Simulation summary

Calculations on the dysprosium palladium silicide Dy$_{2}$Pd$_{2}$Si$_{3}$ (Cmcm) with r²SCAN yield a crystallographic density D$_{x}$ of 8.24 g/cm³, an E$_{compound}$ − E$_{competing}$ phases of 27 meV per atom and an electronic density of states at the Fermi level N(E$_{F}$) of 0.41 per eV per atom.